At the r2SCAN+D3(BJ) level, Sb2Te3 (space group R-3m, no. 166) (remark: doubtful) shows a density of states N(E) averaged over approximately EF ± 0.2 eV of 0.273 states/eV per atom.